Task: estimate the r2SCAN result for Sc₇N (space group #164) (remark: the magnetic order is undecided).
Answer: magnetic moment 0.43 μB/atom